r2SCAN+D3(BJ) predicts that Cd6S5Se [P31m] has an E_f of -0.83 eV per atom.